Calculated properties

Mo solute at the (10-11)[1-210] STGB in hcp Ru, 1.52 solute atoms per nm²
functional: DFT-r2SCAN
remark: this method missed its lab check
E_seg at the most stable site (reference: most stable site in bulk Ru, negative = bound): -0.23 eV